{"compound": "iridium adatom on Ir(111) with preadsorbed nitrogen at an areal density of 5.8 N atoms/nm²", "system": "slab cell with a surface area of 1.03 nm²", "method": "rev-vdW-DF2", "net Bader charge on the adsorbate [e]": 0.55, "work function change on adsorption [eV]": -0.44, "highest harmonic wavenumber of the adsorbate [cm-1]": 193}
{"compound": "atomic H adsorbed on Si-terminated IrSi(011) (axes b < a < c) precovered with 4.4 PF3 per nm²", "system": "1.57 nm² cell", "method": "rev-vdW-DF2", "net Bader charge on the adsorbate [e]": -0.12, "work function change on adsorption [eV]": 0.00, "highest harmonic wavenumber of the adsorbate [cm-1]": 1368}